First-principles data

1. NbSe2Cl2, two-dimensional structure, in-plane uniaxial ε = +1%, ⊥ shortest lattice translation: HLE17 electron affinity 5.48 eV
2. HfMnIr2Co2Al2 (P-4m2): WC net moment 0.62 μB/atom
3. Mo4Cu3O12 (Im-3): DFT-PBEsol density of states within about 0.4 eV of the Fermi level 0.317 states/eV per atom
4. C11H8BrN3O (P-1): r²SCAN+rVV10 (remark: doubtful) hole mass (harmonic mean over directions) 2.970 m_e
5. MgMnCl4 (P2/m): MGGAC largest spin moment on one atom 4.578 μB
6. Ir3PtAl4 (P2/m, monoclinic): DFT-PBEsol energy of formation -0.83 eV/atom
7. Mn2CrGaO6 (R3, rhombohedral): DFT (LDA) largest spin moment on one atom 3.677 μB
8. CaInVF6 (P312, trigonal): PET-OMat-S (machine-learned potential) volume 18.6 Å³/atom
9. RuNi2Cu5 (C2/m, monoclinic): MACE-MPA-0 (machine-learned potential) volume 12.0 Å³/atom
10. Ag4Co3IrTe8 (R-3m), -3% biaxial strain in the (0001) plane: MACE-MPA-0 (machine-learned potential) volume 24.5 Å³/atom
11. Mg2CoAl (P63/mmc): DFT-HSE06 calculated band gap 0.00 eV
12. MoAlOF2 (P4/mmm, tetragonal), lattice parameters set to MoInOF2 values: MS0 (remark: doubtful) net moment 0.22 μB/atom
13. InB3NP3 (Pm, monoclinic): DFT-PBEsol (remark: doubtful: the result may have an error that comes from the set-up or the analysis) reflectance at 589 nm 36.19 %, refractive index at 589 nm 2.928, extinction coefficient at 589 nm 1.710
14. CaLa2SnO6 (R-3): DFT-PBEsol mean electron mass 0.55 m_e
15. AuInGeSe4 (I-4, tetragonal): DFT-PBEsol hole mass (harmonic mean over directions) 0.122 m_e
16. Sc3PtMn2 (P4/mmm, tetragonal): DFT-r2SCAN net moment 1.10 μB/atom